First-principles data

MnSn(101̄1) slab (#191), Sn-terminated, with MnSn beneath and, on the other side, terminated by 2 Mn, with Sn beneath | DFT (r2SCAN) | mean surface energy: 1.09 J/m² | mean tensile surface stress averaged over directions: 0.5 N/m
baddeleyite-type hafnium oxide, (Zr_Hf + Liᵢ) complex | hybrid DFT (HSE06) | binding energy (positive if they attract) (Zr_Hf(0) + Li_i(+1) → Zr_Hf–Li_i(+1)): 0.01 eV
samarium borate (SmBO₃) (#2), (100)-oriented surface, terminated by 2 O, with Sm beneath, from the bulk band edges | hybrid DFT (HSE06) (remark: 4f levels left out) | ionization potential: 6.7 eV
LaIrGe3 (I4mm), (100) surface, ending in LaIrGe3 over LaIrGe3 | DFT (r2SCAN) | work function: 4.1 eV
diamond cubic silicon, (Ag_Si + Hᵢ) complex | hybrid DFT (HSE06) (remark: another spin is within 0.1 eV) | net spin moment (charge 0): 2 μB
lanthanum orthoantimonate (LaSbO₄) (#14), point defect Laᵢ | r²SCAN with HSE06 band edges | unpaired electrons (charge +3): 0.00 | unpaired electrons (charge +2): 1 | unpaired electrons (charge +1): 0.00
Mg₂Rh₃Te(101̄0) slab (#164), MgRh-terminated, with RhTe beneath | DFT (r2SCAN) | moment within spheres of topmost atoms (Rh): 0.00 μB
Ca₁₃Al₁₄(001) slab (#12), terminated by half a plane of Ca, with Al beneath | DFT (r2SCAN) | mean surface energy: 0.89 J/m² | mean tensile surface stress averaged over directions: 0.5 N/m
CaCuO₂ (#65) | DFT (r2SCAN) | energy of formation: -2.0 eV per atom
Sr₄Fe₃RuO₁₂ (#123) | DFT (r2SCAN) | site moments (Ru): -1.33 μB
24R-silicon carbide (#160), point defect Liᵢ | r²SCAN with HSE06 band edges | transition level above valence band (+1/0): 2.54 eV | transition level below conduction band (+1/0): 0.06 eV
V₉Te₈ (#1) | DFT (r2SCAN) | calculated least direct gap: 0.31 eV | calculated band gap with spin-orbit coupling: 0.29 eV
Ba₂CaAl₂As₄ (#12), point defect Ba_Ca, at the allowed chemical potentials that minimize its formation energy | r²SCAN+rVV10 with HSE06 band edges | formation energy with Fermi level at valence band top (charge 0): 0.96 eV
Li4WO5 (P-1), Tb on Li's site, site 2i at 0.07 0.19 0.7 | r²SCAN with HSE06 band edges (remark: further charges may be stable) | unpaired electrons outside 4f shells (charge +2): 0.00 | unpaired electrons outside 4f shells (charge +1): 1 | unpaired electrons outside 4f shells (charge -2): 0.00
CsTa₃O₆(SeO₃)₂(101̄2) slab (#164), O-terminated, with O and Se beneath | DFT (r2SCAN) | filled surface states above valence top: 0.73 eV | tensile surface stress averaged over directions: 1.2 N/m
TaIrSi(210) slab (#62), Si-terminated, with Ta beneath | DFT (r2SCAN) | outer atoms move out from slab middle (Si): 0.04 Å
WMo3Se8 (P-6m2), Mo vacancy, site 2h at 1/3 2/3 0.25 | r²SCAN+rVV10 with HSE06 band edges | emission width at 300 K (electron capture at charge 0): 0.20 eV
ilmenite-type zinc metatitanate(0001) slab (#148), Zn-terminated, with 3 O beneath | DFT (r2SCAN) | outer atoms move out from slab middle (Zn): -0.59 Å
Ba₂PdP₃(010) slab (#14), P-terminated, with PdP₂ beneath | r²SCAN+rVV10 | outer atoms move out from slab middle (P): -0.01 Å
ordered AlSb₀.₇₅As₀.₂₅ (#215), point defect As_Al | r²SCAN+rVV10 with HSE06 band edges | unpaired electrons (charge +2): 0.00 | unpaired electrons (charge +1): 1 | unpaired electrons (charge 0): 0.00
Ti₆Rh₇Al₁₆(100) slab (#225), terminated by 4 Al, with Ti beneath | DFT (r2SCAN) | work function: 4.2 eV
indium gallium zinc oxide (ZnInGaO₄) (#160), point defect Fᵢ | r²SCAN with HSE06 band edges (remark: further charges may be stable) | emission width at 300 K (electron capture at charge 0): 0.60 eV
Ba₂MnO₃(101̄) slab (#15), BaMn-terminated, with BaO₂ beneath, from the bulk band edges | r²SCAN+U | electron affinity: 0.0 eV
KPdPS₄(102) slab (#136), terminated by half a plane of P, with S beneath | r²SCAN+rVV10 | outer atoms move out from slab middle (P): -0.48 Å